{"compound": "SiCl2N(C(CH3)(NCH(CH3)2))(CH(CH3)2) adsorbed on Ni-terminated δ-Ni2Si(100) (axes b < a < c)", "method": "rev-vdW-DF2", "d_N–Si of the adsorbed species [Å]": 1.76, "maximum Si-Cl bond length within the adsorbate [Å]": 2.26}